{"formula": "LaCl3(10-10)", "case": "ligand transfer Cl* + Hhfac → hfac* + HCl, which hands hfac to a top La atom (originally bonded to 8 Cl), 1.96 nm² cell", "xc": "HSE06-D3(BJ)//r2SCAN+rVV10", "remark": "r2SCAN+rVV10 missed its lab check on barriers", "activation barrier relative to the adsorbed state [eV]": 0.61, "apparent activation barrier relative to the separated reactants [eV]": -0.30, "energy barrier of the back reaction from the adsorbed products [eV]": 0.12, "overall activation barrier including product desorption (maximum energy increase from any state to a subsequent one) [eV]": 0.77}